DFT results

Ta2NbCrV2C4 in Pm, no. 6 by AM05 → density of states N(E) averaged over approximately EF ± 0.2 eV 0.570 states/eV per atom, largest on-site spin moment 0.000 Bohr magnetons
PdAuAg6 in P4/mmm, no. 123, ε_biax = -2.4% in the (001) plane, all other strains zero by DFT-PBEsol → density of states N(E) averaged over approximately EF ± 0.2 eV 0.217 states/eV per atom, E_strain 18.66 meV atom⁻¹, average in-plane stress (tensile positive) -8.012 GPa